Calculated properties

DFT-PBEsol gives rhombohedral BiFeO3 (R3c) a ΔEf of -1.3 eV atom⁻¹.

PBE+U predicts that LiEuPb (P63mc) has a ΔEf of -0.4 eV atom⁻¹.